Calculated properties

CuFeLaNi3 [P-6m2, hexagonal] | DFT (r2SCAN) | imaginary dielectric function ε_2 (interband only) at 3 eV: 13 | imaginary dielectric function ε_2 (interband only) at 5 eV: 6.7
GaIrPdZn [F-43m, cubic] | DFT (r2SCAN) | imaginary dielectric function ε_2 (interband only) at 0.5 eV: 46 | imaginary dielectric function ε_2 (interband only) at 0.75 eV: 29 | imaginary dielectric function ε_2 (interband only) at 1 eV: 20 | imaginary dielectric function ε_2 (interband only) at 1.25 eV: 16 | imaginary dielectric function ε_2 (interband only) at 1.5 eV: 15 | imaginary dielectric function ε_2 (interband only) at 2 eV: 13
Au2Pt5Zr [Fmmm, orthorhombic] | DFT (r2SCAN) | imaginary dielectric function ε_2 (interband only) at 0.5 eV: 78 | imaginary dielectric function ε_2 (interband only) at 0.75 eV: 50 | imaginary dielectric function ε_2 (interband only) at 1 eV: 45 | imaginary dielectric function ε_2 (interband only) at 1.25 eV: 44 | imaginary dielectric function ε_2 (interband only) at 1.5 eV: 42 | imaginary dielectric function ε_2 (interband only) at 2 eV: 35
NiS4Ti2 [Fd-3m, cubic] | DFT (r2SCAN) | imaginary dielectric function ε_2 (interband only) at 0.5 eV: 40 | imaginary dielectric function ε_2 (interband only) at 0.75 eV: 47 | imaginary dielectric function ε_2 (interband only) at 1 eV: 27 | imaginary dielectric function ε_2 (interband only) at 1.25 eV: 28 | imaginary dielectric function ε_2 (interband only) at 1.5 eV: 17 | imaginary dielectric function ε_2 (interband only) at 2 eV: 7.2
AgInMg2 [I4/mmm, tetragonal] | DFT (r2SCAN) | imaginary dielectric function ε_2 (interband only) at 3 eV: 6.3 | imaginary dielectric function ε_2 (interband only) at 5 eV: 1.6
As2CaPdRh [I-4m2, tetragonal] | DFT (r2SCAN) | imaginary dielectric function ε_2 (interband only) at 3 eV: 11 | imaginary dielectric function ε_2 (interband only) at 5 eV: 5.8
BaIn2Sb2 [R-3m, rhombohedral] | r2SCAN+rVV10 | imaginary dielectric function ε_2 (interband only) at 3 eV: 19 | imaginary dielectric function ε_2 (interband only) at 5 eV: 7.2
B4FeSc [Pbam, orthorhombic] | DFT (r2SCAN) | imaginary dielectric function ε_2 (interband only) at 3 eV: 15 | imaginary dielectric function ε_2 (interband only) at 5 eV: 11
As2CaLaRh2 [Imm2, orthorhombic] | DFT (r2SCAN) | imaginary dielectric function ε_2 (interband only) at 3 eV: 8.5 | imaginary dielectric function ε_2 (interband only) at 5 eV: 7.4
Al4Ca3Ga2 [C2/m, monoclinic] | DFT (r2SCAN) | imaginary dielectric function ε_2 (interband only) at 0.5 eV: 58 | imaginary dielectric function ε_2 (interband only) at 0.75 eV: 36 | imaginary dielectric function ε_2 (interband only) at 1 eV: 20 | imaginary dielectric function ε_2 (interband only) at 1.25 eV: 22 | imaginary dielectric function ε_2 (interband only) at 1.5 eV: 29 | imaginary dielectric function ε_2 (interband only) at 2 eV: 25
Ti4Ir3Pd [Pmma] | DFT (r2SCAN) | imaginary dielectric function ε_2 (interband only) at 3 eV: 20 | imaginary dielectric function ε_2 (interband only) at 5 eV: 13
Mg3Ag4Ge [I4/mmm] | DFT (r2SCAN) | imaginary dielectric function ε_2 (interband only) at 3 eV: 11 | imaginary dielectric function ε_2 (interband only) at 5 eV: 2.7